First-principles data

Crystal, Symmetry, Case, Theory, Result
Si (elemental silicon), Fd-3m, "Si-site Bi at a perfect (undissociated) screw dislocation, Burgers vector 1/2⟨110⟩, line along ⟨110⟩, core structure: glide set, reconstructed with a double period, one defect per 15.4 Å of line", DFT (r2SCAN), "distance from Bi to its nearest atom (in the bulk, charge +1) 2.62 Å; Löwdin charge of Bi (in the bulk, charge +1) 0.31 e"
Ag (elemental silver), Fm-3m, "bismuth replacing silver at the pure edge (1/2)⟨110⟩ dislocation, b = 1/2⟨110⟩, ξ ∥ ⟨112⟩, (111) glide plane, defect repeated periodically every 9.9 Å along the line", DFT (PBEsol), distance from Bi to its nearest atom (at the core) 2.89 Å; Löwdin charge of Bi (at the core) -0.68 e; distance of its best site from the core's centre 4.8 Å; excess Voronoi volume of its best site in the clean core 5.6 %